DFT results

Within DFT-r2SCAN, Co_Al in Cu-Al compound CuAl2 (space group I4/mcm) (remark: it's magnetic in only some functionals) is found to have an Ω_rel (supercell size: 192 sites) of -6.1 Å3, a distance from the point-defect atom to the closest aluminum atom of 2.46 Å, a distance of the Co defect atom from the centre of its site of 0.18 Å, a QTAIM charge of the Co defect atom of -0.49 e and a μ_Co of the defect atom (local, > 0 if aligned with the cell moment) of 1.55 μ_B.

Within DFT-HSE06, a nearest-neighbor V_Zn–Ga_Zn pair in indium gallium zinc oxide (InGaZnO4) (space group P2/m) (with its cations ordered, in its lowest form at each charge) (remark: not checked against measurements) is found to have a V_rel (q = -1, EF = VBM) of -3.3 Å3, a charge-state -1 relaxation volume, Fermi level pinned to the conduction band edge of -7.0 Å3, a strain derivative of the defect formation energy, dE_f/dε, for biaxial tension in the (001) plane, q = -1, EF at the VBM of -41 meV/% and a strain sensitivity of the charged-state formation energy at the VBM, q = -1, uniaxial tensile stress along [100], signed per unit tensile strain of -7 meV/%.